Computed values

- ZnZr32Te31 [Cm]: r2SCAN net moment 0.00 μB/atom
- Au3Pd4Ca [Pmma, No. 51]: r2SCAN net moment 0.00 μB/atom
- Sn3ZnBa2 [Fmmm, No. 69]: r2SCAN net moment 0.00 μB/atom
- GdNa3Br6 [P21/c, No. 14]: r²SCAN+rVV10 (remark: the magnetic order is undecided) net moment 0.70 μB/atom
- SbO2(CH4N2)(CH5PO3N2)3(OH) [P1, No. 1]: HSE06+D3 net moment 0.00 μB/atom
- Ba8HfW16O51(TeO3)7 [Cm]: r2SCAN net moment 0.00 μB/atom
- SnAu4 [C2/m, No. 12]: r²SCAN+rVV10 net moment 0.00 μB/atom
- Au3Ca2As [Fmmm, No. 69]: r2SCAN net moment 0.00 μB/atom
- MoGa7La8O24 [P-1, No. 2]: HSE06 net moment 0.07 μB/atom
- Ti3GeN2 [P63/mmc, No. 194]: PBEsol net moment 0.00 μB/atom
- MgRuSb [F-43m]: r²SCAN+rVV10 net moment 0.00 μB/atom
- cobalt tantalate (CoTa2O6) [P42/mnm, No. 136]: HSE06 net moment 0.00 μB/atom
- Zn8Ge8Sb15As [C2, No. 5]: HSEsol net moment 0.00 μB/atom
- Ti3Zr4Pb8GeO24 [I4mm, No. 107]: r²SCANh net moment 0.00 μB/atom
- PdLi2Sb [Fm-3m, No. 225]: r²SCAN+rVV10 net moment 0.00 μB/atom
- cubic BaCl2 [Fm-3m]: r²SCAN+rVV10 net moment 0.00 μB/atom
- Ag2CdSiSe2S2 [C2]: r²SCAN+rVV10 net moment 0.00 μB/atom
- Mo5As4 [I4/m]: r²SCAN+rVV10 net moment 0.00 μB/atom
- CdNiSc4 [F-43m, No. 216]: r2SCAN (remark: the magnetic order is undecided) net moment 0.19 μB/atom
- ZnAu5Sr [Imm2, No. 44]: r2SCAN net moment 0.00 μB/atom
- TiY15Ge16O56 [Cm, No. 8]: r2SCAN (remark: the magnetic order is undecided) net moment 0.01 μB/atom
- BiGeTe3 [P-31m, No. 162]: r²SCAN+D4 net moment 0.00 μB/atom
- δ-InNi: r2SCAN net moment 0.00 μB/atom
- Al31TlN32 [P-43m, No. 215]: r2SCAN net moment 0.00 μB/atom